Simulation summary

Q: What does r²SCAN give for a 2D sheet of Cl₆MnTi?
A: The net spin moment is 0.62 μB per atom.